DFT results

CuAg3Cl4 (I-42m, no. 121), (100) in-plane biaxial strain of +3.6%, no out-of-plane cell relaxation; DFT-PBEsol; softest optical mode frequency at q = 0 (negative if unstable): 27.47 cm-1
AlZn3La2 (Cm, no. 8), lattice fixed to that of Y2Zn3Al; DFT-r2SCAN; average distance from each atom to its closest neighbor: 2.734 Å; average of the 16 shortest interatomic distances from the La site: 3.300 Å